First-principles data

crystal	method	remark	result
Sc diffusing along the (11-21)[1-100] STGB of hcp Ru	GGA-PBEsol	the same calculation in r2SCAN missed its lab check	energy of Sc in the substitutional position above its ground-state configuration there 0.00 eV; excess energy of the Sc_Ru–V_Ru defect complex over the most favorable Sc state there 1.48 eV
scandium diffusing through bulk rhodium	GGA-PBEsol	the same calculation in r2SCAN missed its lab check	energy of Sc in the substitutional position above its ground-state configuration there 0.00 eV; excess energy of the Sc_Rh–V_Rh defect complex over the most favorable Sc state there 1.92 eV